{"formula": "PdAg12Au3", "sg": "P4/mmm", "xc": "r2SCAN meta-GGA", "absorption of a small sphere in water (400 to 700 nm) [μm²/μm³]": 40, "absorption of a small sphere in water (700 to 1350 nm) [μm²/μm³]": 0.91}
{"formula": "Mg3Pd3In2", "sg": "Immm", "xc": "r2SCAN meta-GGA", "nearest neighbours (Mg–Pd) [Å]": 2.71, "nearest neighbours (Pd–In) [Å]": 2.80}
{"formula": "C9H14O5", "sg": "P21", "xc": "HSE06 hybrid DFT", "calculated least direct gap [eV]": 5.89, "calculated band gap with spin-orbit coupling [eV]": 5.86}
{"formula": "triclinic Sn2W3Cl14", "sg": "No. 1", "xc": "r2SCAN+U+rVV10", "volume [Å³ per atom]": 26.8}
{"formula": "monoclinic Y3HfZr2N6", "sg": "No. 12", "xc": "r2SCAN meta-GGA", "electrons per atom (filled shells, N 2p)": 4.1, "band centre from the Fermi level (filled shells, N 2p) [eV]": -4.53}
{"formula": "SmCo3Ga2", "sg": "P6/mmm", "xc": "r2SCAN meta-GGA", "states at the Fermi level [per eV per atom]": 0.60}
{"formula": "tetragonal Sc2MgGa9", "sg": "No. 123", "xc": "r2SCAN meta-GGA", "states at the Fermi level [per eV per atom]": 0.41}
{"formula": "hexagonal In", "sg": "No. 194", "xc": "r2SCAN meta-GGA", "reflectance (450 nm) [%]": 91, "reflectance (550 nm) [%]": 92, "reflectance (633 nm) [%]": 92, "reflectance (650 nm) [%]": 92}
{"formula": "tetragonal Ag2MgSnSe4", "sg": "No. 82", "xc": "r2SCAN+rVV10", "elastic constant (C11) [GPa]": 61.8, "elastic constant (C12) [GPa]": 47.6, "elastic constant (C13) [GPa]": 46.2, "elastic constant (C33) [GPa]": 58.2, "elastic constant (C44) [GPa]": 15.9, "elastic constant (C66) [GPa]": 19.2}
{"formula": "trigonal Ca3ScAl8", "sg": "No. 156", "xc": "r2SCAN meta-GGA", "colour CIELAB (L*)": 81, "colour CIELAB (a*)": -2, "colour CIELAB (b*)": -1, "colour CIELAB (C*)": 2}
{"formula": "triclinic RbLiTeO3·2H2O", "sg": "No. 1", "xc": "r2SCAN + spin-orbit coupling", "valence spin splitting [meV]": 0.00, "conduction spin splitting [meV]": 5, "conduction spin splitting coefficient α [eV Å]": 0.22}
{"formula": "orthorhombic TiNi2Au", "sg": "No. 59", "xc": "r2SCAN meta-GGA", "interband ε2 (3 eV)": 24, "interband ε2 (5 eV)": 5.2}
{"formula": "tetragonal GdBi2O4F", "sg": "No. 123", "xc": "r2SCAN meta-GGA", "hole mass (in the ab plane) [m_e]": 0.77}
{"formula": "LaAl3Br12", "sg": "P3121", "xc": "r2SCAN+rVV10", "bulk modulus [GPa]": 10}
{"formula": "TiCu2P", "sg": "I41/amd", "xc": "r2SCAN meta-GGA", "unscreened plasma energy of free electrons [eV]": 3.17, "least unscreened plasma energy over polarisations [eV]": 2.69, "sunlight absorbed by an opaque piece [%]": 45, "daylight through a 10 nm film [%]": 23, "mean interband ε2 from 800 to 2500 nm": 35}
{"formula": "Bi3(O2)(PO4)3", "sg": "C2", "xc": "HSE06 hybrid DFT", "calculated least direct gap [eV]": 4.59, "calculated band gap with spin-orbit coupling [eV]": 4.54}